Formula, System, Method, Remark, Result
gas-phase dissociative electron attachment e⁻ + Pd(hfac) → Pd + hfac⁻, hfac: hexafluoroacetylacetonato, B2GP-PLYP-D3(BJ)//ωB97X-D3(BJ), not checked against measurements, thermodynamic threshold (T = 0 K) -1.08 eV
4H-SiC, "silicon-site nickel (Ni(Si)), 4H polytype, charge -2, spin 1, on the hexagonal site of Si, about C3v symmetry, nucleus: C with 3 Si at 1.82 to 1.83 Å and 1 Ni at 2.02 Å, 2.02 Å from the atom with the most spin, mean of 3 alike", DD-PBE0 on HSE06 geometries, -, carbon-13 contact hyperfine coupling 11.7 MHz; anisotropic ¹³C HFC A_aniso (A∥ = A_iso + 2A_aniso) 5.05 MHz; site spin magnetisation (Voronoi-cell integration) 0.102 electrons
InGaZnO4 in a low-density amorphous state at 5.53 g/cm³, "H atom (of a hydroxyl; nearest O at 0.964 and 2.24 Å; its O has Zn at 1.94 Å (which has 4 O), Ga at 2.02 Å (5 O)) at interstitial H (charge -1; as a hydroxyl; nearest metals Zn at 2.4 Å, Zn at 2.4 Å, Ga at 2.5 Å, In at 2.9 Å and Ga at 2.9 Å)", LAK on r²SCAN geometries, "such values missed their lab check, which had only other elements; a learned potential made the glass; metals trap two of the electrons, and in HSE06 such forms are almost never as stable as charge +1; includes a lasting rearrangement of the glass", electric quadrupole coupling constant C_Q of the ²H nucleus 0.308 MHz; EFG tensor asymmetry 0.06
dissociation of adsorbed CH3Br into CH3* and Br* on Si-terminated NbSi2(10-12), -, harmonic transition-state theory on optB88-vdW//rev-vdW-DF2, the same calculation in rev-vdW-DF2 missed its lab check on barriers, "log10 k_fwd (s⁻¹) at 200 °C 7.2; log10 k_fwd (s⁻¹) at 300 °C 8.3; log10 k_fwd (s⁻¹) at 400 °C 9.1; lg(k_rev/s⁻¹) at 300 °C, site-normalised, unit coverages -7.3; log10 of the probability of reaction per surface impingement from the gas at 300 °C -2.7"